| crystal | symmetry | system | functional | remark | surface energy σ [J m-2] |
|---|---|---|---|---|---|
| thulium palladium silicide (TmPd2Si) | Pnma | (211) surface | r2SCAN | - | 1.50 |
| Ti5Hg2C3 | R-3m | (01-12) surface | r2SCAN | - | 1.86 |
| scandium bismuth telluride (Sc2BiTe) | Pbcm | (211) surface | r2SCAN+rVV10 | - | 0.99 |
| HfNb3Al2C2 | P3m1 | (10-11) surface | r2SCAN | - | 2.30 |
| potassium manganese fluoride (K2Mn3F8) | Cmmm | (110) surface | r2SCAN+U | - | 0.46 |
| Sr-Co-Pd compound SrCo7Pd24 | Pm-3m | (210) surface | r2SCAN | - | 1.64 |
| Hf-Be compound HfBe5 | P6/mmm | (11-21) surface | r2SCAN | - | 2.69 |
| Y-Pd-Au compound Y3Pd2Au3 | P4/mmm | (110) surface | r2SCAN | - | 1.06 |
| (010)-oriented Bi8CuAl7B16O48 surface | P1 | - | r2SCAN | may be polar | 0.77 |
| ZrTiCo4 | F-43m | (111) surface | r2SCAN | - | 2.53 |
| Ti-V-Mo compound TiV2Mo | Immm | (112) surface | r2SCAN | - | 2.38 |
| Na2TaNiSe4 | C2/c | (100) surface | r2SCAN+rVV10 | perhaps lowered by a distortion | 0.22 |